First-principles data

| Formula | Symmetry | Case | Method | Remark | Result |
|---|---|---|---|---|---|
| ordered In0.4Al0.6N | C2/m, #12 | (001) plane strained biaxially by +2% | GW (G0W0@r²SCAN) | - | calculated direct band gap 3.156 eV |
| K2O9Ti4 | C2/m, #12 | - | PBEsol | doubtful | hole effective mass mh* harmonically averaged over directions 4.723 m_e |
| Cd3Hg3Se5Te | P3m1, #156 | - | r2SCAN | - | elastic constant C44 12.22 GPa; Poisson's ratio from the Hill-averaged bulk and shear moduli 0.370; isotropic aggregate VP 3.175 km s⁻¹; transverse elastic wave velocity in the polycrystal 1.443 km s⁻¹; ΘD (elastic) 155.4 K |
| Ag5In4 | I4/mmm, #139 | - | PET-OMAD-S (machine-learned potential) | - | polycrystalline shear modulus in the Voigt-Reuss-Hill approximation 6.64 GPa; aggregate Young's modulus Y (VRH) 19.35 GPa; Poisson's ratio from the Hill-averaged bulk and shear moduli 0.456; isotropic aggregate VP 2.942 km s⁻¹; transverse elastic wave velocity in the polycrystal 0.834 km s⁻¹; ΘD (elastic) 105.6 K |